First-principles data

We ran AM05 on Cs6AgAuSe2 (space group P-6m2) and found that its reciprocal of the direction-averaged inverse hole effective mass is 2.500 m0.